Relaxed structures from a DFT study of these cases:
- solid Fe(C7H9O2)3 (C7H9O2 has SMILES CC(=O)C1=C([O-])CCC1); molecular crystal, hypothetical packing copied from the Al analogue
- gaseous Fe(C7H9O2)3 (C7H9O2 has SMILES CC(=O)C1=C([O-])CCC1); hypothetical packing copied from the Al analogue

They can include metastable forms, forms that only their symmetry keeps from distorting, and reference structures, such as a clean host or a free molecule. Many lattices were held, and may come from another functional.

A free molecule (21 C, 1 Fe, 27 H and 6 O atoms, net moment 1 μB), relaxed in rev-vdW-DF2:
55
pbc="F F F"
H -3.405 -2.431 -0.668
H -4.679 -1.404 0.07
H -3.784 -2.55 1.082
H 3.788 2.05 0.656
H 3.544 3.534 -0.324
H 4.225 2.086 -1.083
H 1.372 -3.591 -2.484
H 2.949 -2.849 -2.166
H 1.763 -2.005 -3.219
H -3.071 2.92 2.407
H -1.755 2.492 3.52
H -0.798 3.748 -3.13
H -0.927 2.238 -4.057
H 0.497 -2.704 3.285
H 2.197 -2.271 3.011
H -4.265 -0.842 2.951
H -4.907 0.519 2.015
H 3.121 3.029 -3.205
H 2.134 4.34 -2.535
H 1.859 -4.605 -0.21
H 3.199 -3.671 0.477
H -4.357 1.666 4.093
H -2.982 0.581 4.393
H 1.063 4.082 -4.708
H 1.409 2.338 -4.732
H 2.316 -4.679 2.511
H 0.661 -4.667 1.861
O -1.638 -0.79 -0.292
O 1.555 1.182 0.193
O 0.725 -0.79 -1.377
O -0.914 1.505 1.164
O -0.674 1.386 -1.52
O 0.335 -0.75 1.462
C -2.65 -0.81 0.514
C 2.114 1.955 -0.679
C 1.3 -1.916 -1.129
C -1.975 1.189 1.793
C 0.159 2.089 -2.178
C 0.945 -1.867 1.326
C -2.821 0.08 1.576
C 1.507 2.365 -1.868
C 1.407 -2.483 0.149
C -3.689 -1.862 0.226
C 3.499 2.433 -0.329
C 1.882 -2.627 -2.324
C -2.546 2.071 2.884
C -0.249 2.836 -3.431
C 1.3 -2.71 2.533
C -3.998 0.138 2.524
C 2.094 3.296 -2.906
C 2.097 -3.787 0.49
C -3.526 1.133 3.61
C 1.101 3.176 -4.086
C 1.598 -4.089 1.922
Fe -0.104 0.291 -0.059

A free molecule (21 C, 1 Fe, 27 H and 6 O atoms, net moment 5 μB), relaxed in rev-vdW-DF2:
55
pbc="F F F"
H -4.403 -1.755 -0.891
H -5.463 -0.858 0.254
H -4.554 -2.27 0.818
H 3.7 1.567 0.727
H 3.845 2.882 -0.492
H 4.16 1.206 -0.968
H 1.985 -3.353 -2.529
H 3.082 -1.971 -2.378
H 1.582 -1.808 -3.352
H -3.142 2.813 3.106
H -1.837 1.992 3.986
H -0.326 3.777 -3.423
H -0.739 2.237 -4.203
H 0.811 -2.897 3.135
H 2.207 -1.82 2.941
H -4.806 -0.82 3.013
H -5.324 0.764 2.41
H 3.353 2.232 -3.236
H 2.666 3.786 -2.735
H 2.896 -3.987 -0.347
H 3.746 -2.626 0.402
H -4.505 1.414 4.606
H -3.276 0.13 4.59
H 1.618 3.563 -4.92
H 1.578 1.791 -4.783
H 3.292 -3.959 2.385
H 1.785 -4.589 1.685
O -2.376 -0.462 -0.339
O 1.331 1.101 0.22
O 0.288 -0.97 -1.435
O -1.3 1.431 1.406
O -0.749 1.619 -1.582
O -0.037 -1.07 1.347
C -3.341 -0.524 0.506
C 2.075 1.648 -0.669
C 1.266 -1.777 -1.232
C -2.351 1.125 2.061
C 0.231 2.067 -2.266
C 0.951 -1.865 1.223
C -3.345 0.187 1.718
C 1.597 2.073 -1.923
C 1.641 -2.225 0.046
C -4.511 -1.4 0.141
C 3.53 1.84 -0.321
C 2.018 -2.254 -2.45
C -2.722 1.82 3.356
C 0.031 2.746 -3.607
C 1.574 -2.561 2.417
C -4.443 0.189 2.757
C 2.403 2.746 -3.012
C 2.778 -3.165 0.377
C -3.78 0.888 3.969
C 1.44 2.731 -4.224
C 2.41 -3.687 1.788
Fe -0.54 0.306 -0.077

A free molecule (21 C, 1 Fe, 27 H and 6 O atoms, net moment 3 μB), relaxed in rev-vdW-DF2:
55
pbc="F F F"
H -4.069 -2.077 -0.69
H -5.191 -0.776 -0.17
H -4.705 -2.025 0.988
H 3.687 1.345 0.737
H 3.774 2.726 -0.411
H 4.062 1.077 -0.994
H 1.934 -3.298 -2.584
H 3.042 -1.927 -2.41
H 1.481 -1.7 -3.264
H -2.924 3.101 2.641
H -1.92 2.273 3.849
H -0.545 3.759 -3.089
H -1.009 2.256 -3.913
H 1.159 -3.229 3.182
H 2.537 -2.135 2.945
H -5.078 -0.263 2.723
H -5.248 1.26 1.832
H 3.133 2.236 -3.136
H 2.444 3.757 -2.546
H 2.984 -4.071 -0.514
H 3.88 -2.759 0.268
H -4.707 2.138 4.039
H -3.703 0.721 4.416
H 1.315 3.59 -4.697
H 1.284 1.815 -4.606
H 3.566 -4.236 2.175
H 2.01 -4.814 1.543
O -2.086 -0.774 -0.117
O 1.321 0.888 0.348
O 0.32 -0.993 -1.244
O -1.053 1.258 1.525
O -0.885 1.519 -1.319
O 0.155 -1.316 1.57
C -3.171 -0.578 0.55
C 1.995 1.503 -0.572
C 1.312 -1.819 -1.131
C -2.241 1.187 1.993
C 0.049 1.996 -2.03
C 1.142 -2.075 1.334
C -3.291 0.343 1.598
C 1.442 1.995 -1.754
C 1.755 -2.347 0.083
C -4.351 -1.418 0.139
C 3.465 1.677 -0.285
C 1.976 -2.208 -2.427
C -2.704 2.116 3.094
C -0.207 2.734 -3.333
C 1.862 -2.843 2.429
C -4.532 0.641 2.409
C 2.187 2.723 -2.85
C 2.913 -3.301 0.271
C -3.978 1.431 3.619
C 1.17 2.739 -4.016
C 2.645 -3.921 1.664
Fe -0.402 0.101 0.139

The crystal (Fe(C7H9O2)3, net moment 20 μB), relaxed in rev-vdW-DF2 with the lattice free:
{"group": "P2_1/c", "cell": {"a": 8.228, "b": 15.537, "c": 15.033, "beta": 92.77}, "sites": [["C", "4e", 0.0126, 0.6576, 0.554], ["C", "4e", 0.0571, 0.6398, 0.3232], ["C", "4e", 0.109, 0.1575, 0.1677], ["C", "4e", 0.1117, 0.5482, 0.3127], ["C", "4e", 0.1182, 0.6522, 0.6382], ["C", "4e", 0.1252, 0.0988, 0.4199], ["C", "4e", 0.1604, 0.0039, 0.4276], ["C", "4e", 0.1659, 0.2375, 0.1383], ["C", "4e", 0.2449, 0.0918, 0.1684], ["C", "4e", 0.2486, 0.5284, 0.0029], ["C", "4e", 0.2839, 0.6164, 0.0154], ["C", "4e", 0.2859, 0.6379, 0.6327], ["C", "4e", 0.3129, 0.0233, 0.5823], ["C", "4e", 0.3432, 0.2312, 0.1172], ["C", "4e", 0.3687, 0.6308, 0.1058], ["C", "4e", 0.3744, 0.6227, 0.5483], ["C", "4e", 0.3973, 0.6412, 0.7067], ["C", "4e", 0.3995, 0.1482, 0.1649], ["C", "4e", 0.427, 0.5404, 0.1341], ["C", "4e", 0.4305, 0.1322, 0.8241], ["C", "4e", 0.4568, 0.0901, 0.9163], ["Fe", "4e", 0.1446, 0.6719, 0.8385], ["H", "4e", 0.0129, 0.5958, 0.5176], ["H", "4e", 0.0214, 0.1104, 0.3727], ["H", "4e", 0.0459, 0.5161, 0.2563], ["H", "4e", 0.0614, 0.7065, 0.5093], ["H", "4e", 0.0842, 0.5108, 0.3727], ["H", "4e", 0.103, 0.1277, 0.485], ["H", "4e", 0.1127, 0.174, 0.9303], ["H", "4e", 0.2127, 0.0458, 0.6229], ["H", "4e", 0.2321, 0.1318, 0.3935], ["H", "4e", 0.2325, 0.0493, 0.109], ["H", "4e", 0.2433, 0.5462, 0.3042], ["H", "4e", 0.2473, 0.0486, 0.2267], ["H", "4e", 0.2798, 0.658, 0.1513], ["H", "4e", 0.3125, 0.5754, 0.5035], ["H", "4e", 0.3494, 0.226, 0.0438], ["H", "4e", 0.3503, 0.0966, 0.7763], ["H", "4e", 0.359, 0.1042, 0.9616], ["H", "4e", 0.3773, 0.1976, 0.8289], ["H", "4e", 0.3797, 0.0815, 0.5631], ["H", "4e", 0.3837, 0.6827, 0.5092], ["H", "4e", 0.4141, 0.2116, 0.6376], ["H", "4e", 0.4283, 0.5305, 0.2065], ["H", "4e", 0.4439, 0.1647, 0.2332], ["H", "4e", 0.4478, 0.0302, 0.3863], ["H", "4e", 0.4614, 0.0196, 0.908], ["H", "4e", 0.4666, 0.6791, 0.1019], ["H", "4e", 0.4991, 0.6166, 0.3673], ["O", "4e", 0.0483, 0.6623, 0.7123], ["O", "4e", 0.0834, 0.1936, 0.6237], ["O", "4e", 0.11, 0.5442, 0.8619], ["O", "4e", 0.1683, 0.6982, 0.3275], ["O", "4e", 0.2493, 0.6792, 0.9626], ["O", "4e", 0.3671, 0.6529, 0.7885]]}

A free molecule (21 C, 1 Fe, 27 H and 6 O atoms, net moment 5 μB), relaxed in rev-vdW-DF2:
55
pbc="F F F"
H -4.333 -1.934 0.426
H -2.99 -2.929 1.014
H -3.08 -2.519 -0.727
H 3.489 4.321 -0.652
H 4.321 2.793 -0.979
H 3.677 3.107 0.663
H 2.583 -3.405 -1.913
H 2.055 -2.091 -3.026
H 0.923 -3.386 -2.536
H -3.295 2.515 2.845
H -1.78 2.26 3.737
H -0.6 3.669 -3.797
H -0.457 2.025 -4.451
H 0.058 -2.381 3.327
H 1.811 -2.564 3.113
H -3.663 -1.451 3.128
H -4.683 -0.187 2.422
H 3.361 3.395 -3.346
H 2.191 4.681 -3.007
H 0.815 -4.644 -0.141
H 2.364 -4.225 0.61
H -4.09 0.892 4.521
H -2.505 0.089 4.552
H 1.401 3.98 -5.199
H 1.913 2.303 -4.91
H 1.103 -4.868 2.591
H -0.417 -4.282 1.881
O -1.546 -0.62 -0.356
O 1.593 1.906 0.108
O 1.107 -0.652 -1.252
O -1.102 1.655 1.202
O -0.437 1.64 -1.784
O 0.634 -0.495 1.5
C -2.425 -0.912 0.532
C 2.188 2.6 -0.794
C 1.294 -1.902 -1.031
C -1.996 1.091 1.918
C 0.395 2.318 -2.473
C 0.827 -1.75 1.394
C -2.633 -0.145 1.693
C 1.669 2.78 -2.087
C 1.096 -2.497 0.227
C -3.261 -2.143 0.287
C 3.493 3.247 -0.409
C 1.752 -2.741 -2.196
C -2.564 1.747 3.161
C 0.076 2.796 -3.876
C 0.835 -2.668 2.602
C -3.656 -0.407 2.775
C 2.287 3.594 -3.202
C 1.29 -3.955 0.576
C -3.243 0.578 3.895
C 1.452 3.187 -4.44
C 0.659 -4.065 1.985
Fe 0.045 0.647 -0.103
